Computed values

Compound; Space group; System; Theory; Result
Al₃Cu₃Ir₂; P6̄m2, no. 187; -; GGA-PBE; "lattice constant a 4.221 Å; lattice constant c 7.682 Å; density 9.190 g/cm³; mean distance to the nearest neighbour 2.470 Å"
ordered BaTi₀.₅Zr₀.₅O₃; P4/mmm, no. 123; lattice fixed to that of Pb₂TiZrO₆; r²SCANh; theoretical smallest direct gap 3.646 eV
Ga₃PAs₂; I4̄m2, no. 119; -; mBJ; theoretical smallest direct gap 1.655 eV
yttrium scandate (YScO₃); R3̄c, no. 167; -; WC; hole mass (harmonic mean over directions) 0.761 m_e